Simulation summary

formula; system; functional; remark; result
freestanding (001)-oriented tetragonal HfO2 (P42/nmc) thin film with a thickness of 6 cation layers; both surfaces with 1 × (2 F in place of one O) per 25 Å² cell each, indexed to a 3.6 Å × 3.6 Å × 5.2 Å cell; HSE06 on r²SCAN+rVV10 geometries; "not checked against measurements; the film left that phase as it relaxed, and what it became depends on the search"; "excess energy per surface area (mean of both faces, relative to the crystal and free HF and H2O at 0 K) -0.320 J/m²; energy relative to the bulk monoclinic (P21/c) phase and free HF and H2O at 0 K 70.2 meV per cation; energy change from the bare film (per O replaced by 2 F, taking up HF and giving off H2O, negative if favorable) -2.616 eV; magnitude of the difference between its faces' vacuum levels 0.00 eV"
free-standing ZrO2 slab (parent phase: polar orthorhombic Pca21, orientation: (001), cation layers: 6); polar axis c, with 2 × (O added as a peroxide) on each face per 27 Å² cell, faces named by its polarization as cut; LDA on r²SCAN+rVV10 geometries; "not checked against measurements; the film left that phase as it relaxed, and what it became depends on the search"; "excess energy per surface area (mean of both faces, relative to the crystal and free O2 at 0 K) 1.534 J/m²; energy relative to the bulk monoclinic (P21/c) phase and free O2 at 0 K 466.1 meV per cation; vacuum level at the polarization's positive face minus that at its negative face -0.01 eV"
free-standing Hf0.5Zr0.5O2 slab (parent phase: polar orthorhombic Pca21, orientation: (011), cation layers: 8); polar axis: c, cation order: alternating Hf/Zr planes, cell: 1×2 (75 Å²), positive face: 1 F⁻ added per cell, negative face: 1 O replaced with F per cell; r²SCAN+rVV10; "not checked against measurements; includes the effect of the field from its faces' net charge"; "excess energy per surface area (mean of both faces, relative to the crystal and free HF and H2O at 0 K) 1.548 J/m²; energy relative to the bulk monoclinic (P21/c) phase and free HF and H2O at 0 K 491.3 meV per cation"